First-principles data

GGA-PBEsol gives Ti3W2Rh in I4/mmm (I4/mmm ordered phase, 56% dissimilar pairs) (remark: doubtful) an energy relative to the P4/mmm order of 0.687 meV/atom. r²SCAN+SOC gives La4Zn4InSn3 in Pm (remark: doubtful: it includes the strain energy of another functional's geometry) an energy of formation of -0.64 eV/atom. optB86b-vdW predicts that chromium nitride (CrN) in I4/mmm has a density of states within about 0.4 eV of the Fermi level of 0.782 states/eV per atom and a largest spin moment on one atom of 2.318 μB. Experimentally, CrN (phase not stated) has an ordered moment of 2.36 μB (for Cr, 4.2 K, low-temperature distorted phase, neutron diffraction). GGA-PBEsol predicts that Cr3PtAu4 in P2/m (-1.2% strain applied along the [100] axis) has a density of states within about 0.4 eV of the Fermi level of 0.686 states/eV per atom, a largest spin moment on one atom of 3.359 μB, an energy relative to the unstrained cell of 2.157 meV/atom and a uniaxial stress, positive in tension of -3.031 GPa. PBEsol+DMFT predicts that TiCoCuAl in F-43m has a computed band gap of 0.00 eV. GGA-PBEsol gives Sc3WHf3N8 in R-3m a density of 9.186 g/cm³, a mean distance to the nearest neighbour of 2.155 Å, a lattice constant a of 6.263 Å, a lattice constant c of 15.42 Å and a mean distance from the W site to its 6 nearest neighbours of 2.087 Å. r²SCAN+D3(BJ)-ATM predicts that C5H8Cl8V2O5 in P21/c (on the lattice of C5H8Cl8Nb2O5) has a computed smallest direct gap of 1.286 eV. HSE gives Hf2Mn in I4/mmm (lattice fixed to that of Ta2Mn) a computed band gap of 0.00 eV. vdW-DF-C09 gives SrNiPtSn2 in P4/nmm a density of states within about 0.2 eV of the Fermi level of 0.572 states/eV per atom. GGA-PBEsol gives SrB2PtO6 in R-3 an elastic Debye temperature of 419.5 K. HSEsol gives RbKOsO2F4 in Cm (at 8 GPa) a computed band gap of 3.10 eV. PBEsol+D3 gives C4H16B5NO11 in P1 ((001)-plane biaxial strain: -1.5%) a computed smallest direct gap of 5.750 eV. r²SCAN gives Ti4NbCo5 in P4/mmm ((100)-plane biaxial strain: -1.6%) (remark: doubtful) a net moment of 0.49 μB/atom. GGA-PBEsol gives Sr3TiSiO7 in I4mm a lowest optical phonon at the zone centre (negative if imaginary) of 62.64 cm⁻¹, a mean electronic relative permittivity of 4.702, a long-wavelength refractive index (mean over directions) of 2.168 and a birefringence (extraordinary less ordinary index) of -0.080. HSE12s gives vanadium monotelluride (VTe) in Cmcm ((001)-plane biaxial strain: +1%) a largest spin moment on one atom of 2.514 μB. HSE predicts that Sc6PtSe2 in P-62m (lattice fixed to that of Sc6PtTe2) has a computed band gap of 0.00 eV.